Simulation summary

[PBEsol] a single Sb adatom on Al(100) (remark: not checked against measurements): Ead, free-atom reference (negative for exothermic adsorption) = -3.965 eV
[HSE06] O vacancy with added NH near the a-SiO2/a-InGaZnO4 interface, 3.3 Å into the amorphous InGaZnO4 from interface 1 (remark: one site in one model; a metastable level; the glass itself may hold the carrier; the passivant doesn't stay bonded at the defect; includes a wider rearrangement of the stack; an unsure charge correction; its depth differs with its charge; this method missed its lab check): (+4/+3) charge transition level above the VBM of amorphous InGaZnO4 = 1.90 eV
[r2SCAN+rVV10] HfF4 (100) with one HfF4 unit added, reaction Hf(NMe2)* + F* + HNMe2(g) → Hf(NMe2)2* + HF(g) at the added Hf atom (originally bonded to 6 F), 1.52 nm² cell (remark: not checked against measurements): reaction energy ΔE for taking up the ligand = 1.11 eV
[r2SCAN+rVV10//rev-vdW-DF2] adsorbed Ti(CH3)Cl splitting into adsorbed TiCl and CH3 on the C54-TiSi2(131) slab (Si/Ti-terminated, axes a < b < c) (remark: this method puts whole depositions too far uphill): reaction energy E_rxn, non-interacting separate adsorbates = 0.85 eV
[ωB97X-D3(BJ)] the reactant complex of the gas-phase protolysis Mo(N(CH3)2)4 + CH3CH(CH3)OH → Mo(CH3CH(CH3)O)(N(CH3)2)3 + HN(CH3)2, singlet: entropy difference ΔS vs. free reactants (298 K, 1 bar) = -161.8 J/(mol K), Hirshfeld partial charge summed over the first reactant's atoms = 0.06 e
[ωB97X-D3(BJ)] Si(CH3)4 + CH3 → Si(CH2)(CH3)3 + CH4 (abstraction, gas phase): length of the newly formed C–H bond in the second product = 1.10 Å, Mayer bond order (MBO) of the newly formed C–H bond in the second product = 1.00, Hirshfeld charge at the C center of the second product = -0.17 e
[r2SCAN molecular dynamics] InGaZnO4, recoiling O atom, layered, Ga/Zn-ordered structure, axes b < a < c, bonded to 2 Ga and 2 Zn, 182-atom cell at 0 K, kicked about 3° off the line of one of its bonds, away from that neighbour, 62° from pointing at a bonded neighbour, 102° from the c axis, on a line that passes 1.0 Å from the O atom 4.2 Å ahead: peak kinetic energy of any non-PKA atom (11.9 eV recoil) = 0.7 eV, peak kinetic energy of any non-PKA atom (14.3 eV recoil) = 1.6 eV, peak kinetic energy of any non-PKA atom (17.2 eV recoil) = 3.2 eV
[transition-state theory on r2SCAN+rVV10] Mg monomer on bare TiN(100) (remark: this method missed its lab check on barriers; the program warned about an electronic state): hopping rate per path in the easiest direction at 25 °C = 2.4e+07 s⁻¹, hopping rate per path in the easiest direction at 100 °C = 3e+08 s⁻¹, hopping rate per path in the easiest direction at 250 °C = 5.6e+09 s⁻¹, hopping rate per path in the easiest direction at 400 °C = 2.8e+10 s⁻¹
[r2SCAN] Ti3AlC(001)/a-HfO2/Ti3AlC(001) stack, O atom (bonded to 4 Hf at 2.03 to 2.46 Å; 3.2 Å from the defect's centre; 4.5 Å into the amorphous HfO2 from the electrode's outer plane) at Cl on O's site (1.9 Å into the amorphous HfO2 from the electrode's outer plane) in a stack (remark: one small model of the interface; the stack's own moments are left out): ground-state net Bader charge on the oxygen atom = -1.34 e, electron gain on the core-hole atom in bands within about 1 eV of the Fermi level = 0.00
[r2SCAN-D4//ωB97X-D3(BJ)] gas-phase ligand exchange MoCp2Cl2 + AlH3 → MoHCpCl2 + AlH2Cp (remark: not checked against measurements): H(TS) − ΣH(isolated starting reactants) at 298 K for step 1 of 2 on the singlet path = 58.4 kJ mol⁻¹
[PBEsol on HSE06 geometries] monoclinic hafnium oxide (space group P2_1/c), S–Cu defect pair (S_O–Cu_i), charge +2, spin 1/2, on the O site with 3 Hf at a mean 2.08 Å, about C1 symmetry, nucleus: Cu with 3 O at 1.91 to 1.95 Å, 1 S at 2.25 Å and 2 Hf at 2.60 to 2.61 Å, part of the defect and with the most spin (remark: not checked against measurements): copper-63 quadrupolar coupling constant = -14.6 MHz
[r2SCAN+rVV10] (110) facet of ZnF2, ligand transfer F* + B(CH3)3 → CH3* + BF(CH3)2, which hands CH3 to a top Zn atom (originally bonded to 5 F), 1.65 nm² cell: QTAIM charge of the reacting F atom in the transition state = -0.84 e, QTAIM charge of the reacting B atom in the transition state = 2.05 e, QTAIM charge of the reacting C atom in the transition state = -0.54 e
[HSE06] zinc-blende GaAs (space group F-43m), interstitial Ti, net spin 2 μB at charge +2 and 3 μB at charge +1 (remark: such values missed their lab check): relaxation energy in charge state +2, from the equilibrium geometry of charge state +1 = 0.11 eV, Huang–Rhys factor in charge state +2, starting from the geometry of charge state +1 = 6.1, effective phonon energy ħΩ in charge state +2, along the +2/+1 configuration coordinate = 17 meV, relaxation energy in charge state +1, from the equilibrium geometry of charge state +2 = 0.11 eV, Huang–Rhys factor in charge state +1, starting from the geometry of charge state +2 = 6.0, effective phonon energy ħΩ in charge state +1, along the +2/+1 configuration coordinate = 18 meV
[LAK on r2SCAN geometries] amorphous In-Ga-Zn-O (In:Ga:Zn = 2:3:1), O atom (of a hydroxyl; neighbours Zn at 2.05 Å (which has 4 O), In at 2.16 Å (4 O); H at 0.968 Å; 0.97 Å from the defect) at interstitial H (charge -1; as a hydroxyl; nearest metals Zn at 2.4 Å, Zn at 2.5 Å, In at 2.6 Å, Ga at 2.9 Å and Ga at 3.3 Å) (remark: such values missed their lab check; a learned potential made the glass; metals trap two of the electrons, and in HSE06 such forms are almost never as stable as charge +1; includes a lasting rearrangement of the glass): ¹⁷O NMR quadrupolar coupling parameter C_Q = -6.45 MHz, EFG asymmetry parameter η = 0.36
[HSE06 ΔSCF on r2SCAN+rVV10 geometries] (101) face of alpha-cristobalite SiO2 carrying 4.9 hydroxyls per square nanometre as single silanols, C atom (in CH4Al; bonded to 3 H and Al) of the adsorbed product of the step O-AlMe(OiPr)* → O-AlHMe* + Me2C=O (earlier: AlMe2(OiPr) monomer binds at O-H and loses Me as CH4), coverage 0.61 per nm² (remark: not checked against measurements; the product may have lower forms): C 1s core-electron binding energy shift (ΔCEBE) relative to C attached to 3 H and Al in an isolated (CH3)2AlOCH(CH3)2 molecule = -0.65 eV
[RPBE] Cu diffusion along the Rh Σ5(001) twist GB (fcc) (remark: the same calculation in r2SCAN missed its lab check; may depend on the cell's width): segregation energy from the energetically most favorable site in bulk rhodium (negative if exothermic) = -0.20 eV
[ωB97M-V/SMD//B3LYP-D4] third transition state in the aqueous cleavage of the Si-O bond of Si(OH)3-OC(O)CH3 (a cluster model of deposited SiO2) by water (helped by H3PO4), 3 further explicit waters, etchant at 1 mol/L, associative path; at this point: Si-O breaks: WBI of the Si–O bond to the leaving group = 0.23, central Si atomic charge (IAO) = 1.90 e, IAO partial charge of the leaving oxygen atom = -0.64 e
[harmonic transition-state theory on r2SCAN+rVV10//rev-vdW-DF2] the reaction Mo(CH2CHCHCH2)3* → Mo(CH2CHCHCH2)2(CH2CHCHCH)* + H* on Mo(110) precovered with 9.1 NH per nm², 1.75 nm² cell (remark: the same calculation in rev-vdW-DF2 missed its lab check on clean surfaces' barriers; an adsorbed state may be short-lived; the layer has a lower arrangement that the search missed; the barrier may be too low, as DFT didn't follow the whole path; may be too fast, as any rise to the separated fragments isn't counted): log10 k_fwd (s⁻¹) at 200 °C = 4.2, log10 k_fwd (s⁻¹) at 300 °C = 5.7, log10 k_fwd (s⁻¹) at 400 °C = 6.8
[HSE06] As vacancy with added F near the Al2O3/As-terminated In0.5Ga0.5As(001) interface, 1.1 Å into the In0.5Ga0.5As from interface 1, the upper As-terminated (001) face of In0.5Ga0.5As against Al2O3 (remark: one site in one model): total spin moment in charge state 0 = 0.00 μ_B, length of the shortest bond formed by the F atom, with Al, charge state 0 = 1.676 Å, partial charge of the fluorine atom from intrinsic atomic orbitals, charge state 0 = -0.57 e
[LAK on r2SCAN geometries] ZnSe (F-43m) with Al replacing 1.56% of the Zn atoms (3.4×10²⁰ cm⁻³), periodic array of neutral dopants, at the undoped r2SCAN lattice, no spin-orbit coupling (remark: the same calculation in HSE06 missed its lab check): ΔEBM (pristine host, rigid-band model, equal electron density) = 0.876 eV, m*_opt (undoped host, rigid bands, same electron concentration) = 0.312 m₀, unscreened plasma frequency ħω_p (rigid-band model of the undoped host, same electron density) = 1.23 eV
[HSE06] monoclinic ZrO2 (space group P21/c), Sc on Zr's site next to Sc on Zr's site, charge -1, spin 1/2, about C1 symmetry, nucleus: Sc with 7 O at 2.06 to 2.35 Å, part of the defect, 2.19 Å from the atom with the most spin (remark: this charge is never the stable one): spin density integrated over the atom's Voronoi cell = -0.008 electrons, local s-channel spin population (PAW-sphere projection) = -0.001 electrons, PAW-sphere p spin population of the atom = -0.002 electrons, integrated d spin density inside the atomic PAW sphere = -0.009 electrons
[harmonic transition-state theory on r2SCAN+rVV10//rev-vdW-DF2] breakup of surface-bound SiH2I into an adsorbed SiH2 fragment and one iodine adatom on the scandium/silicon-terminated (010) face of ScSi (c the shortest axis, b the longest) (remark: the same calculation in rev-vdW-DF2 missed its lab check on barriers; a bond is so stretched that an adsorbate may be little more than its pieces): log10 k_fwd (s⁻¹) at 200 °C = 11.8, log10 k_fwd (s⁻¹) at 300 °C = 12.0, log10 k_fwd (s⁻¹) at 400 °C = 12.2
[optB86b-vdW on r2SCAN geometries] trimolybdenum silicide (Mo3Si) (space group Pm-3n), Li replacing Mo (Li_Mo) (remark: not checked against measurements): solution energy of Li relative to bulk Li and bulk Mo = 1.14 eV
[r2SCAN] theta-alumina (space group C2/m), Sb in an interstitial position (Sb_i), in the lowest form on its migration path (remark: not checked against measurements): minimum principal component of the elastic dipole tensor, charge state -1, Fermi level at the valence band maximum (positive for expansion) = 21.3 eV, elastic dipole P_mid (intermediate eigenvalue, positive for outward expansion of the crystal), charge -1, EF = VBM = 32.1 eV, largest elastic dipole eigenvalue at charge -1, Fermi energy at the valence-band maximum (positive if the lattice expands) = 67.2 eV
[HSE06] cassiterite (tin dioxide), Hg replacing Sn (Hg_Sn), charge +1, spin 1/2, about C2h symmetry, nucleus: Sn with 6 O at 2.05 to 2.11 Å, 3.65 Å from the atom with the most spin, mean of 4 alike (remark: the isotropic part lacks core polarization): isotropic component of the tin-119 hyperfine tensor = 16.4 MHz, anisotropic ¹¹⁹Sn hyperfine coupling constant b (A∥ = a + 2b) = -0.77 MHz
[r2SCAN+rVV10 on rescaled PBEsol geometries] Co (space group P63/mmc), (40-43) surface, unreconstructed, terrace ending in a close pair of planes, vicinal to (10-11), lowest-energy edge termination in PBEsol, whose least coordinated atom is Co with 8 neighbours (remark: not checked against measurements; a single point with large forces left, so relaxing it would change the energy): specific surface energy = 2.86 J/m^2; vs lab value: Co (Fm-3m): mean surface energy = 1.95 J/m² (solid at melting point)
[HSE06] near-interfacial V_Ge center in a HfO2-on-Ge(001) stack, 7.5 Å into the Ge from interface 1, the upper (001) face of Ge against HfO2, at a site bonded to 4 Ge, Fermi level at the VBM of Ge, against Ge (remark: one site in one model; a nearby site is lower; a lower state of another sort isn't counted; not checked against measurements): E_f (q = 0) = 2.98 eV
[HSE06 ΔSCF on r2SCAN+rVV10 geometries] clean GaN(10-10) surface, C atom (in C8H13Pt; bonded to H and 2 C; one of 2 alike) of reacted Pt(MeCp)Me3 (split into C8H13Pt (on Ga and N) and CH3 (on Ga)), coverage 1.01 per nm² (remark: not checked against measurements; other products may be lower): core-level C 1s binding-energy shift (relative to C bonded to H, 2 C and Pt in gaseous Pt(MeCp)Me3, a mean over 4 such atoms) = -0.33 eV
[ωB97M-V/SMD//B3LYP-D4] aqueous first transition state for Si-N bond cleavage of Si(NHSiH3)(OH)2-NHSiH3, a Si3N4 cluster, by H3PO4 plus H3O⁺, 3 further explicit waters, etchant at 1 mol/L, its parts already together, associative path; at this point: Si-O forms: WBI of the Si–N bond to the leaving group = 0.81, central Si atomic charge (IAO) = 1.83 e, IAO partial charge of the leaving nitrogen atom = -1.19 e, forming-bond Si–O Wiberg index = 0.17
[LAK on r2SCAN geometries] amorphous Ga-Zn-O with Ga:Zn = 1:1, O atom (bonded to 2 Ga and 1 Zn at 1.85 to 1.95 Å) (the lower in coupling of 2 such), defect-free, quenched sample 8 (remark: such values missed their lab check; a learned potential made the glass): ¹⁷O NMR quadrupolar coupling parameter C_Q = 4.54 MHz
[r2SCAN ΔSCF on r2SCAN+rVV10 geometries] clean Cu(111), C atom (in C4H12N2Ti; bonded to 3 H and N; C-N 1.45 Å) of the adsorbed product of the step Ti(NMe2)3* → Ti(NMe2)2* + NMe2* (earlier: Ti(NMe2)4 dissociates at its bond to NMe2), coverage 1.14 per nm² (remark: its lab check passed, but had no case like this; the product may have lower forms): binding energy of the C 1s photoemission line (zero at the Fermi level, calibrated using one measured line) = 285.99 eV
[PBEsol ΔSCF on HSE06 geometries] amorphous HfO2/amorphous InGa3Zn2O8 heterostructure, O atom (bonded to 1 Ga at 1.81 Å and 2 Zn at 1.92 to 1.93 Å; 5.3 Å from the defect's centre; 0.3 Å into the amorphous InGa3Zn2O8 from the interface) at an O vacancy (charge 0; 1.1 Å into the amorphous HfO2 from the interface) in a stack (remark: atoms' shifts narrowly missed their lab check; one small model of the interface): ΔBE (O 1s, same atom, with defect minus without) = 0.04 eV, ΔEB^initial(O 1s) vs. the same atom without the defect = 0.07 eV, O 1s chemical shift due to final-state effects, relative to the same atom in the defect-free system = -0.03 eV